| Compound | Space group | Case | Theory | Valence band maximum below the vacuum level [eV] |
|---|---|---|---|---|
| (0 1 0) cesium tribromide surface | #62 | film thickness 13.1 Å | LDA | 6.26 |
| (0 0 1) KAs surface | #19 | film thickness 5.8 Å | r²SCAN+D3(BJ) | 2.04 |
| WMoSSe3 | #10 | freestanding sheet, 2 layers thick | optB86b-vdW | 5.58 |
| (11-20) In4P3As surface | #156 | film thickness 4.2 Å | PBEsol+D3(BJ) | 5.44 |